crystal & symmetry & case & theory & remark & result \\
\hline
reaction Ru(acac)3(g) + 1/3 Si3H8(g) → RuSi(s) + 17/6 CH3CHO(g) + 37/12 C2H4(g) + 19/6 CO(g) & - & acac: acetylacetonate & optB88-vdW//rev-vdW-DF2 & this method missed its lab check, putting depositions too far uphill & reaction energy (electronic) 4.89 eV; ΔG$_{rxn}$ (200 °C, each gas at 1 bar) -1.61 eV; ΔG$_{rxn}$ (300 °C, each gas at 1 bar) -2.85 eV; ΔG$_{rxn}$ (400 °C, each gas at 1 bar) -4.08 eV \\
N + In system (two neutral atoms in free space) & - & b = 0 trajectory on the lowest electronic state found, as a function of relative translational energy & scalar-relativistic MP2 & not checked against measurements & distance of closest approach at 1000 eV 0.4444 Å; distance of closest approach at 3000 eV 0.2853 Å \\
amorphous In-Ga-Zn-O (In:Ga:Zn = 5:1:3) & - & In atom (with a share of the trapped electrons; neighbours O at 2.17, 2.19 and 2.27 Å; nearest metal Zn at 2.76 Å; 1.35 Å from the defect) at an O vacancy (charge 0; the missing O was bonded to 2 In and 2 Zn; nearest metals In at 1.4 Å, Zn at 1.8 Å, Zn at 2.6 Å, In at 2.6 Å and Zn at 3.1 Å) & HSE06 ΔSCF on r²SCAN geometries & not checked against measurements; a learned potential made the glass & In 3d BE shift vs. mean In BE of the defect-free film 0.03 eV \\
H_i in a-In-Ga-Zn-O (In:Ga:Zn = 1:3:6) & - & O-In1Zn3 sites, averaged & DFT (r2SCAN) & a learned potential made the glass; not checked against measurements & ΔE vs the average O site for the +1 charge state -0.11 eV \\
gas-phase dissociative electron attachment e⁻ + SnMe3(OH) → SnMe3⁻ + OH & - & - & r²SCAN-D4//ωB97X-D3(BJ) & not checked against measurements & 0 K thermochemical threshold energy 2.42 eV \\
the gas-phase reaction Al(CH3)3 + Si(OH)(NH2)3 → Al(OSi(NH2)3)(CH3)2 + CH4 & - & second reactant: a molecular model of a silanol on nitride; surface modeled: silicon nitride & transition-state theory with Eckart tunneling on PBE0-D3(BJ)//ωB97X-D3(BJ) & not checked against measurements; overstated, as the saddle lies below the reactants & log10 rate constant (cm3 molecule-1 s-1, 100 °C, high-P limit) -10.3; log10 rate constant (cm3 molecule-1 s-1, 200 °C, high-P limit) -11.3; log10 rate constant (cm3 molecule-1 s-1, 300 °C, high-P limit) -12.0; log10 rate constant (cm3 molecule-1 s-1, 400 °C, high-P limit) -12.5 \\
alpha-quartz SiO$_2$ & - & magnesium substitutional on silicon & DD-RSH-CAM & this charge state isn't settled & closest magnesium–oxygen distance, charge state -2 1.86 Å; Mg off-site displacement, q = -2 0.19 Å \\
diamond cubic Si & Fd-3m & Au on Si's site, net spin 2 μB at charge +1 and 1 μB at charge 0 & hybrid DFT (HSE06) & the spin is unsure; such energies were too low in their lab check & photon energy of vertical emission on electron capture at charge +1, if radiative 0.80 eV; E$_{abs}$ for electron photoemission to the conduction band from q = 0 (vertical) 1.02 eV; vertical emission energy for recombination of a valence band hole with the defect in charge state 0 0.12 eV; E$_{opt}$ (vertical), hole photoionization to the valence band from charge +1 0.34 eV \\